Formula	Space group	Case	Theory	Remark	Result
(001) C54-titanium disilicide surface	-	8.5 Å film	DFT (PBEsol)	-	density of states N(E) averaged over approximately EF ± 0.2 eV 0.732 states/eV per atom
titanium monosilicide (TiSi)	-	film, in (010) orientation,, about 12 Å thick, with Zr for the outermost Ti	PW91	-	density of states N(E) averaged over approximately EF ± 0.2 eV 0.668 states/eV per atom
(100) NbReSi4 surface	C2/m	7.9 Å film	DFT (PBE)	-	density of states N(E) averaged over approximately EF ± 0.2 eV 0.576 states/eV per atom
WMoN2	P3m1	-	r2SCAN meta-GGA	-	density of states N(E) averaged over approximately EF ± 0.2 eV 0.303 states/eV per atom
(110) TiTaGe2Si2 surface	F222	8.4 Å film	r2SCAN meta-GGA	-	density of states N(E) averaged over approximately EF ± 0.2 eV 0.558 states/eV per atom
(001) delta′-dititanium nitride surface	I41/amd	4.4 Å film	optB86b-vdW	-	density of states N(E) averaged over approximately EF ± 0.2 eV 0.578 states/eV per atom
(010) Ta2NbP3 surface	Amm2	9.9 Å film	DFT (PBE)	doubtful: the cells may differ in a second way, such as a distortion that only some of them made, so their differences needn't come from the stated change	density of states N(E) averaged over approximately EF ± 0.2 eV 0.507 states/eV per atom
(100) Ni2Cu3 surface	C2/m	3.6 Å film	DFT-LDA	-	density of states N(E) averaged over approximately EF ± 0.2 eV 1.121 states/eV per atom; spin polarisation in the vicinity of the Fermi level -54.36 %; maximum spin magnetic moment on a single atom 0.443 μ_B
Hf4CN	Cmmm	(010) surface, 7.6 Å film	DFT (PBEsol)	-	density of states N(E) averaged over approximately EF ± 0.2 eV 0.825 states/eV per atom
NbMoN2	P-6m2	(11-20) surface, 5.8 Å film	r2SCAN meta-GGA	-	density of states N(E) averaged over approximately EF ± 0.2 eV 0.515 states/eV per atom
FeCoNiAl	P4mm	-	DFT (PBE)	-	density of states N(E) averaged over approximately EF ± 0.2 eV 0.856 states/eV per atom; mean carrier speed at the Fermi energy 2.439 10⁵ m/s; spin polarisation in the vicinity of the Fermi level -57.64 %; maximum spin magnetic moment on a single atom 2.786 μ_B
(110) VCo2Sn surface	Fm-3m	8.4 Å film	DFT (PBEsol)	-	density of states N(E) averaged over approximately EF ± 0.2 eV 0.865 states/eV per atom; spin polarisation in the vicinity of the Fermi level 4.22 %; maximum spin magnetic moment on a single atom 0.862 μ_B